Calculated properties

| compound | symmetry | system | method | remark | result |
|---|---|---|---|---|---|
| WTi2VO8 | Pmmm | ε_[100] = -1.5%, uniaxial | PBE | - | longest center-to-vertex distance in the O coordination polyhedron 2.037 Å; mean strain normal to the load axis 0.487 % |
| Ge4SSeTe2 | Pm | -1% (010) biaxial strain | PBEsol | - | cell volume per atom 23.4 Å³/atom |
| CsCl-type IrGa | Pm-3m | same cell size and shape as IrAl | PBE | doubtful: differences from other cells or methods may come from unequal k-meshes, smearings or other settings | longitudinal sound velocity vl (polycrystalline) 4.720 km s⁻¹; polycrystalline shear wave velocity 2.017 km s⁻¹; elastic-constant Debye temperature TD 283.5 K |
| Eu3CdNb2O9 | P-3m1 | - | PBE+U | - | formation energy from the elements -2.96 eV per atom |
| AuAgZn2 | Fm-3m | +0.8% (001) biaxial strain | PBEsol | doubtful | strain energy per atom -1.066 meV per atom |
| Li2VNbO6 | R-3 | - | LDA | - | crystal density 4.420 g cm⁻³; mean nearest-neighbour distance 1.884 Å; lattice parameter along the a axis 4.968 Å; lattice constant c 13.38 Å; mean distance d_avg of the 6 nearest atoms from the V site 1.855 Å |
| GaBPSb | P3m1 | - | PBEsol+D3(BJ) | - | reciprocal of the direction-averaged inverse hole effective mass 0.242 m_0 |
| 3R-molybdenum diselenide | - | -3% (0001) biaxial strain | LDA | - | frequency of the lowest Γ-point optical mode (negative values denote imaginary frequencies) 174.2 cm⁻¹ |